Calculated properties

According to DFT (PBEsol), Cs3RbN6Br2 (P4) (remark: doubtful) has an electron effective mass of 0.69 m_0. At the GLLB-SC level, SrCaSn (F-43m) shows an electron effective mass of 0.43 m_0. According to hybrid DFT (HSE06), Al3BN2P2 (Cm) has an electron effective mass of 0.48 m_0. According to HLE17, Cd2Pb3S2Te3 (R3m) has an electron effective mass of 0.91 m_0. According to DFT (PBEsol), BaLuO6I (P312) has an electron effective mass of 0.58 m_0. According to DFT (PBEsol), BAl3P3As (Pm) (remark: doubtful) has an electron effective mass of 0.31 m_0. According to DFT (PBEsol), Au3VSSe3 (R3m) (remark: doubtful) has an electron effective mass of 0.49 m_0. At the TASK level, CaZnO2 (Cmcm) shows an electron effective mass of 0.43 m_0. At the DFT (PBEsol) level, RbLiMoO4 (I-4) shows an electron effective mass of 2.13 m_0. According to hybrid DFT (HSE06), Cu2MgSiSe2Te2 (C2) has an electron effective mass of 0.16 m_0. According to MS0, LaYO4 (P1) has an electron effective mass of 0.68 m_0. At the DFT (PBEsol) level, Ba2PI (R3m) shows an electron effective mass of 0.57 m_0. At the GLLB-SC level, MgCd2S3 (P3m1) (biaxially strained by +3.6% in the (0001) plane, cell otherwise fixed) shows an electron effective mass of 0.21 m_0. At the mBEEF level, AgInSiTe4 (I-4) (remark: doubtful) shows an electron effective mass of 0.19 m_0. At the DFT (PBEsol) level, Pb4CdTe2Se3 (Cm) (remark: doubtful: the gap is so narrow that the bands may be inverted) shows an electron effective mass of 0.20 m_0. At the PBEsol+D3(BJ)+U level, MgHg2Zn2Te5 (Imm2) shows an electron effective mass of 0.06 m_0.